Formula, Space group, Method, Result
Sc6WSb2, #189, r2SCAN, ε_2^inter(3 eV) 14; ε_2^inter(5 eV) 7.3
LaRu2PdGa4, #166, r2SCAN, ε_2^inter(0.5 eV) 51; ε_2^inter(0.75 eV) 34; ε_2^inter(1 eV) 29; ε_2^inter(1.25 eV) 27; ε_2^inter(1.5 eV) 19; ε_2^inter(2 eV) 15
LaMgCu2, #59, r2SCAN, ε_2^inter(3 eV) 8.9; ε_2^inter(5 eV) 7.6
Ti4GaPN2, P-6m2, r2SCAN, ε_2^inter(0.5 eV) 70; ε_2^inter(0.75 eV) 53; ε_2^inter(1 eV) 37; ε_2^inter(1.25 eV) 28; ε_2^inter(1.5 eV) 26; ε_2^inter(2 eV) 23
AgCoTe4, C2/m, r²SCAN+rVV10, ε_2^inter(0.5 eV) 21; ε_2^inter(0.75 eV) 25; ε_2^inter(1 eV) 43; ε_2^inter(1.25 eV) 38; ε_2^inter(1.5 eV) 38; ε_2^inter(2 eV) 26
Fe, #63, r2SCAN, ε_2^inter(0.5 eV) 14; ε_2^inter(0.75 eV) 14; ε_2^inter(1 eV) 14; ε_2^inter(1.25 eV) 14; ε_2^inter(1.5 eV) 16; ε_2^inter(2 eV) 19
Tb2Ni3Si5, #72, r2SCAN, ε_2^inter(3 eV) 15; ε_2^inter(5 eV) 11
CaLa2Pt9, R-3m, r2SCAN, ε_2^inter(3 eV) 13; ε_2^inter(5 eV) 7.7
Sc2PdGa3, #69, r2SCAN, ε_2^inter(3 eV) 15; ε_2^inter(5 eV) 11
Ca2ScAu2, #127, r2SCAN, ε_2^inter(3 eV) 3.8; ε_2^inter(5 eV) 5.3
RuAl5, #189, r2SCAN, ε_2^inter(0.5 eV) 7.3; ε_2^inter(0.75 eV) 6.6; ε_2^inter(1 eV) 11; ε_2^inter(1.25 eV) 24; ε_2^inter(1.5 eV) 24; ε_2^inter(2 eV) 39
Ag2AuGa, #62, r2SCAN, ε_2^inter(0.5 eV) 109; ε_2^inter(0.75 eV) 80; ε_2^inter(1 eV) 48; ε_2^inter(1.25 eV) 24; ε_2^inter(1.5 eV) 15; ε_2^inter(2 eV) 13
NiRu3P8, #10, r2SCAN, ε_2^inter(3 eV) 16; ε_2^inter(5 eV) 18
YFe3Ga2, #191, r2SCAN, ε_2^inter(0.5 eV) 48; ε_2^inter(0.75 eV) 38; ε_2^inter(1 eV) 30; ε_2^inter(1.25 eV) 32; ε_2^inter(1.5 eV) 26; ε_2^inter(2 eV) 17
SrRhZn4, Pmma, r2SCAN, ε_2^inter(0.5 eV) 105; ε_2^inter(0.75 eV) 64; ε_2^inter(1 eV) 38; ε_2^inter(1.25 eV) 33; ε_2^inter(1.5 eV) 23; ε_2^inter(2 eV) 13
SrPd6As2, P4/mmm, r2SCAN, ε_2^inter(3 eV) 8.3; ε_2^inter(5 eV) 4.3
Mg4Pd7Ga6, Im-3m, r2SCAN, ε_2^inter(0.5 eV) 107; ε_2^inter(0.75 eV) 55; ε_2^inter(1 eV) 41; ε_2^inter(1.25 eV) 24; ε_2^inter(1.5 eV) 26; ε_2^inter(2 eV) 15
Ca3Co8B6, Fmmm, r2SCAN, ε_2^inter(0.5 eV) 34; ε_2^inter(0.75 eV) 31; ε_2^inter(1 eV) 32; ε_2^inter(1.25 eV) 25; ε_2^inter(1.5 eV) 22; ε_2^inter(2 eV) 17
Hf2Zr2Pd, #12, r2SCAN, ε_2^inter(3 eV) 14; ε_2^inter(5 eV) 9.8
HfZrPd2Ag2In2, #115, r2SCAN, ε_2^inter(3 eV) 10; ε_2^inter(5 eV) 12
Y3Ag3Zn2, #189, r2SCAN, ε_2^inter(0.5 eV) 85; ε_2^inter(0.75 eV) 47; ε_2^inter(1 eV) 32; ε_2^inter(1.25 eV) 24; ε_2^inter(1.5 eV) 12; ε_2^inter(2 eV) 17
SrMgPt2Ga2, #164, r2SCAN, ε_2^inter(3 eV) 10; ε_2^inter(5 eV) 5.2
LaCu2GaAl, #129, r2SCAN, ε_2^inter(3 eV) 7.5; ε_2^inter(5 eV) 8.3
BaRhIn, #198, r2SCAN, ε_2^inter(3 eV) 8.9; ε_2^inter(5 eV) 3.7
Ba2CuAsP, #36, r²SCAN+rVV10, ε_2^inter(3 eV) 6.2; ε_2^inter(5 eV) 6.9
NbIrP, #189, r2SCAN, ε_2^inter(0.5 eV) 66; ε_2^inter(0.75 eV) 49; ε_2^inter(1 eV) 30; ε_2^inter(1.25 eV) 24; ε_2^inter(1.5 eV) 29; ε_2^inter(2 eV) 31
Zr5Al2Te2, #64, r2SCAN, ε_2^inter(3 eV) 11; ε_2^inter(5 eV) 8.9
Y6Rh2Al, #71, r2SCAN, ε_2^inter(3 eV) 11; ε_2^inter(5 eV) 5.8
Nb12Zn3Al, #47, r2SCAN, ε_2^inter(3 eV) 19; ε_2^inter(5 eV) 10
ScAg2Zn9, #166, r2SCAN, ε_2^inter(3 eV) 22; ε_2^inter(5 eV) 4.7
In2Sn5, R-3m, r2SCAN, ε_2^inter(3 eV) 5.5; ε_2^inter(5 eV) 1.3
CuTaNbS4, #156, r²SCAN+rVV10, ε_2^inter(0.5 eV) 3.9; ε_2^inter(0.75 eV) 0.56; ε_2^inter(1 eV) 6.2; ε_2^inter(1.25 eV) 2.5; ε_2^inter(1.5 eV) 0.73; ε_2^inter(2 eV) 7.2